Simulation summary

Formula	System	Theory	Remark	Result
clean Si(001)-(2×1) surface	band of the twist of BH2 bonded to two Ge (one mode per cell) at the reacting site after the step BH3(g) → BH2* + H* (at the two atoms of one dimer (bare Ge and bare Ge)), 2.4 nm² supercell	PBEsol	not checked against measurements; the product may have lower forms	absolute IR intensity A per cell (E-field perpendicular to the surface) 0.0 km/mol
(0001) surface of β-Si₃N₄ bearing 6.0 NH₂ and 6.0 NH per square nanometer	band of the twist of NH2 bonded to Hf and Si (one mode per cell) at the reacting site after the step N-H* + Hf(NEtMe)4 → N-Hf(NEtMe)3* + HNEtMe, 1.5 nm² supercell	r²SCAN+rVV10	not checked against measurements; the product may have lower forms	absolute IR intensity A per cell (E-field perpendicular to the surface) 3.5 km/mol
α-cristobalite SiO2(101) with 4.9 single silanols per nm²	band of the O-H stretch of weakly hydrogen-bonded OH bonded to Si (the lower in wavenumber of 2 such; one mode per cell) at the reacting site after the step O-H* + MoOCl4 → O-MoOCl3* + HCl, 1.6 nm² cell	PBEsol	not checked against measurements; the product may have lower forms	absolute IR intensity A per cell (E-field perpendicular to the surface) 190 km/mol
clean (0001) surface of ruthenium	band of the N-N stretch of NH2 bonded to N and Ru (mixed with the skeletal bend at Ru bonded to N and 9 Ru; one mode per cell) at the reacting site after the step N2H4 → NHNH2* + H* (N2H4 dissociates at a bond to H), 1.0 nm² supercell	rev-vdW-DF2	not checked against measurements; the product may have lower forms	absolute IR intensity A per cell (E-field perpendicular to the surface) 2.1 km/mol
clean Ge(001)-2×1	band of the Ge-H stretch of GeH bonded to three Ge (one mode per cell) at the reacting site after the step Si2H6(g) → Si2H5* + H* (at neighbouring atoms of two dimers in one row (bare Ge and bare Ge)), 2.6 nm² cell	PBEsol	not checked against measurements; the product may have lower forms; rough, from few k-points	absolute IR intensity A per cell (E ∥ surface, both directions summed) 94 km/mol
hydroxylated α-Al2O3(0001), with 5.1 terminal OH and 5.1 bridging OH per nm²	band of the Al-O stretch of OH bonded to Al (mixed with the motion of the slab's own bonds; 7 modes per cell), 1.4 nm² cell	rev-vdW-DF2	not checked against measurements	absolute IR intensity A per cell (E-field perpendicular to the surface) 260 km/mol
hydroxylated β-Ga2O3(010), with 5.8 terminal OH and 5.8 bridging OH per nm²	band of the bend of OH bonded to two Ga (mixed with the bend of OH bonded to Ga; the 4th highest in wavenumber of 6 such; 2 modes per cell), 1.4 nm² cell	PBEsol	not checked against measurements	absolute IR intensity A per cell (E-field perpendicular to the surface) 3.0 km/mol